MS-PBEl gives a Ta_Nb center in double perovskite Ba2EuNbO6 (I4/m) (1 in every 4 substituted) (remark: doubtful: the cells may be in different spin or electronic states, so their differences needn't come from the stated change) an electronic density of states near the Fermi level (within about 0.4 eV) of 0.389 states/eV per atom.
GGA-PBEsol gives a Cu_Fe center in LaCrFeP2 (I-4m2) (1 in every 5 substituted) an electronic density of states near the Fermi level (within about 0.4 eV) of 0.796 states/eV per atom, a spin polarization near the Fermi level of -16.37 %, a total magnetic moment per cell of 10.39 μ_B and a maximum site-projected spin moment of 1.539 μ_B.
GGA-PBEsol gives an Ir_Co center (next to 9 Co and 3 Cu) in Co3Ni3Cu4 (P3m1) (11.1% Ir substitution) an electronic density of states near the Fermi level (within about 0.4 eV) of 0.894 states/eV per atom, a spin polarization near the Fermi level of -37.12 %, a total magnetic moment per cell of 16.67 μ_B and a maximum site-projected spin moment of 1.718 μ_B.
GGA-PBEsol predicts that a Va_Sr[0] center (14-fold site) in Ba2Sr3In5Sn (P-6m2) (33-atom simulation cell) has an electronic density of states near the Fermi level (within about 0.4 eV) of 0.469 states/eV per atom.
HSE gives an Al_Zn center in RhPt2Zn4 (I4/mmm) (6.25% Al substitution) an electronic density of states near the Fermi level (within about 0.4 eV) of 0.235 states/eV per atom.
r²SCAN gives Ti substituting for Hf (next to 9 Hf, 1 Pd and 4 Pt) in Hf4PtPd (P4/mmm) (12.5% Ti) an electronic density of states near the Fermi level (within about 0.4 eV) of 0.587 states/eV per atom.
HSE predicts that Sn substituting for Sb in Sr3Pd4Bi2Sb2 (P-3m1) (25% Sn) has an electronic density of states near the Fermi level (within about 0.4 eV) of 0.331 states/eV per atom.
GGA-PBEsol gives a Cu_As[0] center (4-fold site) in Ca3Cu2Ni2As4 (P-3m1) (33-atom simulation cell) an electronic density of states near the Fermi level (within about 0.4 eV) of 0.401 states/eV per atom.
r²SCAN predicts that a Va_Pd[0] center (site 2 of 2) in Ca5Pd2Ge (Fmmm) (32-atom simulation cell) has an electronic density of states near the Fermi level (within about 0.4 eV) of 0.538 states/eV per atom.
optB88-vdW predicts that a Va_Sc[0] center in Sc2Pd2Ag (P4/mbm) (30-atom simulation cell) has an electronic density of states near the Fermi level (within about 0.4 eV) of 0.601 states/eV per atom.
GGA-PBEsol gives a Co_Ni center in RuPt2NiAl4 (I4/mmm) (1 in every 4 substituted) an electronic density of states near the Fermi level (within about 0.4 eV) of 0.342 states/eV per atom.
r²SCAN predicts that WMoIrAg (Pmm2) has an electronic density of states near the Fermi level (within about 0.4 eV) of 0.701 states/eV per atom.